Simulation summary

- Mg$_{4}$Pd$_{3}$Sn$_{8}$ intermetallic [P-4m2]: r2SCAN meta-GGA plasma energy ħω_p 4.84 eV, RMS Fermi velocity 6.94 ×10⁵ m/s, ρ$_{0λ}$ product 15.4 ×10⁻¹⁶ Ω m², minimum unscreened plasma frequency 3.76 eV, max. plasma freq. 5.30 eV, ρ$_{0λ}$ along the best axis 13.0 ×10⁻¹⁶ Ω m²
- Ba$_{2}$MgNbO$_{6}$ (barium magnesium niobium oxide) [Fm-3m]: r2SCAN meta-GGA highest-frequency O NQR line 0.382 MHz